Computed values

[ωB97M-V//ωB97X-D3(BJ)] Cl atom loss from the rearranged gas-phase Ti(SiCl₃)Cl₃⁺ ion to give Ti(SiCl₃)Cl₂⁺ (remark: not checked against measurements; a ground state's spin is unsure): dissociation energy at 0 K = 4.23 eV
[ωB97M-V//ωB97X-D3(BJ)] gas-phase Ga⁻ loss from Ga(NCO)⁻ with NCO as the neutral fragment (remark: not checked against measurements; an atom's spin-orbit lowering may be too small): dissociation energy at 0 K = 4.71 eV
[ωB97M-V//ωB97X-D3(BJ)] gas-phase fragmentation of InBr₂I⁺ to Br⁺ and neutral InBrI (remark: not checked against measurements): dissociation energy at 0 K = 5.10 eV
[ωB97M-V//ωB97X-D3(BJ)] the gas-phase dissociation TaCl2(OEt)⁺ → TaCl(OEt) + Cl⁺ (remark: not checked against measurements; a ground state's spin is unsure; spin-contaminated): dissociation energy at 0 K = 10.81 eV
[ωB97M-V//ωB97X-D3(BJ)] dissociation of AsO⁺ into As and O⁺ in the gas phase (remark: not checked against measurements): dissociation energy at 0 K = 10.31 eV
[ωB97M-V//ωB97X-D3(BJ)] unimolecular decomposition IrI₃⁻ → I⁻ + IrI₂ in vacuum (remark: not checked against measurements; a ground state's spin is unsure): dissociation energy at 0 K = 2.08 eV
[ωB97M-V//ωB97X-D3(BJ)] SiHBr⁻ formation by gas-phase elimination of atomic F from SiHFBr⁻ (remark: not checked against measurements): dissociation energy at 0 K = 6.05 eV
[ωB97M-V//ωB97X-D3(BJ)] reaction AlFCl₂⁺(g) → AlCl₂⁺(g) + F(g) (remark: not checked against measurements): dissociation energy at 0 K = 2.70 eV